Task: estimate the HSE06 result for Pt on Si's site in beta-Si3N4 (P63/m).
Answer: nearest-neighbour Pt–N distance, charge state +1 1.84 Å, Pt dopant offset from the lattice site at q = +1 0.34 Å, nearest-neighbour Pt–N distance, charge state 0 1.87 Å, Pt dopant offset from the lattice site at q = 0 0.42 Å, nearest-neighbour Pt–N distance, charge state -1 1.96 Å and Pt dopant offset from the lattice site at q = -1 0.40 Å

Q: What does HSE06 give for a Pt substitutional on Al in ordered Ga0.125Al0.875N (Cm) (an ordered alloy, on the 2a site with 4 N neighbours at a mean 1.90 Å)?
A: The nearest-neighbour Pt–N distance, charge state +2 is 1.96 Å, the Pt dopant offset from the lattice site at q = +2 is 0.12 Å, the nearest-neighbour Pt–N distance, charge state +1 is 2.00 Å, the Pt dopant offset from the lattice site at q = +1 is 0.07 Å, the nearest-neighbour Pt–N distance, charge state 0 is 2.09 Å and the Pt dopant offset from the lattice site at q = 0 is 0.04 Å.